| Formula | Theory | Remark | log10 of the rate constant of the forward reaction in s⁻¹ at 200 °C | log10 of the rate constant of the forward reaction in s⁻¹ at 300 °C | log10 of the rate constant of the forward reaction in s⁻¹ at 400 °C | log10 of the backward rate constant in site⁻¹ s⁻¹ at 300 °C and unit coverages |
|---|---|---|---|---|---|---|
| BHCl* → BH* + Cl* on Ru(0001) | harmonic transition-state theory on r²SCAN+rVV10//rev-vdW-DF2 | the same calculation in rev-vdW-DF2 missed its lab check on barriers | 8.8 | 9.5 | 10.0 | 4.6 |
| loss of H from cyclo[CH2CHCHCHCHCH](a) to yield C6H6(a) + H(a) on Mo(110) | harmonic transition-state theory on optB88-vdW//rev-vdW-DF2 | the same calculation in rev-vdW-DF2 missed its lab check on barriers | 12.7 | 12.8 | 12.8 | 4.0 |